CrV2WN4 in P3m1, P3m1 order with 14% unlike pairs by SCAN (remark: doubtful: it includes the strain energy of another functional's geometry) -> energy relative to the P-6m2 order with 18% unlike pairs 4.767 meV/atom